Computed values

The reaction Ru(tmm)(CO)3 → Ru(tmm)(CO)2* + CO* (Ru(tmm)(CO)3 = tricarbonyl(trimethylenemethane)ruthenium) at a full inhibitor layer of (dimethylamino)trimethylsilane (bound by SiMe3(NMe2) → SiC5H14N* + ½ H2; 2.0 per nm²), less one molecule per cell, on bare Co(0001) surface (simulation cell cross-section 1.47 nm²) was studied in rev-vdW-DF2//r2SCAN+rVV10 (remark: not checked against measurements; from a constrained structure, not a true saddle), where its transition-state energy (relative to the separated reactants) equals -2.56 eV, its activation barrier (from the adsorbed state) equals 0.29 eV and its shift of the transition-state energy by the inhibitor (inhibited less uninhibited surface, each at its best site) equals -0.15 eV.
Within rev-vdW-DF2, the reaction CH2C(O)O* → CH2* + CO2* on Mo(111) (remark: not checked against measurements) is found to have a reaction energy (each species adsorbed separately) of 0.30 eV.
An In atom (with a share of the trapped electrons; neighbours O at 2.09, 2.18, 2.32, 2.57 and 2.61 Å; nearest metal Zn at 2.78 Å; 1.91 Å from the defect) at an O vacancy (charge 0; the missing O was bonded to 1 In and 2 Zn; nearest metals Zn at 1.6 Å, Zn at 1.7 Å, In at 1.9 Å, Zn at 3.0 Å and Zn at 3.0 Å) in amorphous In-Ga-Zn-O (In:Ga:Zn = 1:3:6) was studied in LAK on r2SCAN geometries (remark: such values missed their lab check, which had only other elements; a learned potential made the glass), where its quadrupole coupling C_Q of ¹¹⁵In equals -322 MHz and its field-gradient asymmetry η equals 0.41.
Within r2SCAN+rVV10, polar orthorhombic HfO2 (space group 29) with a cation-site Si fraction of 6.25% ((001) film, -3% biaxial strain, one Hf30Si2O64 SQS) (remark: not checked against measurements) is found to have a mean static permittivity (at fixed strain) of 19.7, a static permittivity normal to the film (at fixed strain) of 22.2, a mean optical permittivity of 4.69, a static permittivity along the long axis a (at fixed strain) of 17.5, a static permittivity along b (at fixed strain) of 19.4 and a static permittivity along the polar axis c (at fixed strain) of 22.2.
the tetragonal (P42/nmc) phase of HfO2 doped with Ca on 3.12% of cation sites, with 1.56% of the O sites vacant for charge compensation (coherent with the (111) plane of the polar phase at 0% biaxial strain, in its own most stable orientation, one SQS supercell (Hf31CaO63)) was studied in HSE06 on r2SCAN+rVV10 geometries (remark: not checked against measurements; the tetragonal cell is distorted, and is tetragonal only on average), where its highest filled level relative to the polar Pca21 film's (aligned at the anions) equals 0.03 eV and its lowest empty level relative to the polar Pca21 film's (aligned at the anions) equals 0.61 eV.
Within PBEsol (partly with r2SCAN force constants) + T-matrix and Boltzmann transport, an antimony substitutional on aluminum in alpha-Al2O3 in R-3c (neutral point defects, number density 1·10²⁰ cm⁻³) (remark: the same calculation in r2SCAN missed its lab check; may not be converged in the phonon mesh) is found to have a lattice thermal conductivity at 300 K (perpendicular to c) of 25.0 W/(m K) and a lattice thermal conductivity at 300 K (along c) of 25.0 W/(m K).
Within ωB97X-D3(BJ), gaseous ZrCpMe2⁻ (singlet, anion of: (cyclopentadienyl)dimethylzirconium) (remark: a ground state's spin is unsure) is found to have a Hirshfeld charge on the Zr atom of 0.24 e, a Hirshfeld charge on the cyclopentadienyl ligand of -0.48 e and a Hirshfeld charge on each methyl ligand of -0.38 e.
An O atom (neighbours Zn at 1.93 Å (which has 4 O), Zn at 1.98 Å (5 O), Ga at 2.07 Å (6 O), In at 2.11 Å (6 O)) in amorphous InGaZnO4 quenched at 270 K/ps (defect-free, melt-quenched sample 1, broadened by 1 eV, energy scale aligned to the experimental peak of ZnO) was studied in r2SCAN with a full core hole (remark: such values missed their lab check; a learned potential made the glass), where its onset of the O K-edge absorption (where the cross-section reaches 0.25 Mb) equals 532.38 eV, its centroid of the O K-edge absorption (over 528 to 548 eV) equals 538.56 eV, its peak energy of the O K-edge absorption (1st of 3 peaks) equals 534.8 eV, its peak energy of the O K-edge absorption (2nd of 3 peaks) equals 538.8 eV and its peak energy of the O K-edge absorption (3rd of 3 peaks) equals 541.6 eV.
Within PBE0-D3(BJ), the gas-phase reaction Hf(NMe2)3(acac) → Hf(NMe2)2(acac) + NMe2 (acac: acetylacetonato) (remark: not checked against measurements) is found to have a bond dissociation enthalpy at 298 K of 287.8 kJ/mol and a reaction entropy at 298 K and 1 bar of 201 J/(mol K).
The reaction O(surface) + F2(g) → 2 F(surface) + 1/2 O2(g) on fluorinated wurtzite ZnO(0001) (5.6 bridging F/nm²) after substitution of 0.9 O/nm² by 2 F each (1.08 nm^2 surface supercell) was studied in RPBE//r2SCAN+rVV10 (remark: not checked against measurements; a rebuilt layer, which a real surface needn't reach; the polar slab has an unscreened field), where its mean reaction energy (from zero up to this coverage) equals -4.40 eV.
loss of one Cl atom from adsorbed SiBrCl2 to the surface, forming SiBrCl* and Cl*, on Si-terminated TiSi2 (C54) (111) was studied in r2SCAN+rVV10//rev-vdW-DF2 (remark: the same calculation in rev-vdW-DF2 missed its lab check), where its activation barrier from the adsorbed reactant equals 0.23 eV.
The etch step (*Ge)2(*GeF)SiF + F(g) → (*Ge)2SiF2 + *GeF• (F• breaking the Si-Ge dimer bond, from the Si side; Ge in place of three of the site's Si neighbours) on mono-F-terminated Si(100)-(2×1) (one F bonded to each dimer atom) (1.18 nm^2 surface supercell) was studied in r2SCAN+rVV10 (remark: not checked against measurements), where its reaction energy (from the separated reactants to the product) equals -4.44 eV.
Within PBE0-D3(BJ), gaseous NbCl5(PH3) is found to have a dipole moment of 3.62 D, a HOMO energy of -8.54 eV, a calculated HOMO-LUMO gap of 4.64 eV, a zero-point energy of 89.0 kJ/mol, a standard entropy at 298 K of 454 J/(mol K) and a harmonic wavenumber of the strongest infrared band of 381 cm-1.
wurtzite Al0.75Sc0.25N with Y on 8.33% of the cation sites ((0001) film at +3% biaxial strain, one quasi-random Al32Sc12Y4N48 cell) was studied in PBEsol (remark: the same calculation in HSE06 missed its lab check), where its calculated band gap (counting any defect levels) equals 2.55 eV.
Within r2SCAN, an O atom (bonded to 2 Ga and 1 Zn; 3.12 Å from the defect) (the higher in coupling of 2 such) at an O vacancy (charge +2; the missing O was bonded to 1 In and 2 Ga; nearest metals In at 2.2 Å, Ga at 3.0 Å, Ga at 3.0 Å, Zn at 3.1 Å and Ga at 3.4 Å) in amorphous In-Ga-Zn-O (In:Ga:Zn = 1:1:2) (remark: such values missed their lab check; a learned potential made the glass) is found to have a quadrupole coupling C_Q of ¹⁷O of 4.24 MHz and a field-gradient asymmetry η of 0.61.
A vacancy on the arsenic sublattice in GaAs (ground-state configuration in each charge state) was studied in r2SCAN, where its relaxation volume (charge +3, Fermi level at the valence band top) equals 25.5 Å³, its relaxation volume (charge +3, Fermi level at the conduction band bottom) equals 78.7 Å³, its slope of the formation energy with tensile biaxial strain in the (001) plane (charge +3, Fermi level at the valence band top) equals -132 meV/% and its slope of the formation energy with tensile strain under uniaxial stress along [110] (charge +3, Fermi level at the valence band top) equals -65 meV/%.